Zn2SiS4 (space group I-42d) by MS0 (remark: doubtful: it includes the strain energy of another functional's geometry) -> ΔHf -0.7 eV per atom
orthorhombic GaScRbF7 (space group Amm2, #38), +2.4% uniaxial deformation along [001] by r²SCAN -> strain energy Es 1.931 meV per atom, uniaxial stress σ (positive in tension) 2.247 GPa